Simulation summary

B2MgS6Sr2 [#12]
functional: DFT-PBEsol
mean electronic relative permittivity: 5.350
long-wavelength refractive index (mean over directions): 2.313

AlPTeSe3 [P1]
functional: DFT (LDA)
remark: doubtful
mean electronic relative permittivity: 7.596
long-wavelength refractive index (mean over directions): 2.756

Ba4H4SeTe [#65]
functional: DFT-PBEsol
mean electronic relative permittivity: 5.713
long-wavelength refractive index (mean over directions): 2.390

BiNbO4 [#36], +2.25% [010] uniaxial strain
functional: r2SCAN+D3(BJ)
mean electronic relative permittivity: 5.835
long-wavelength refractive index (mean over directions): 2.416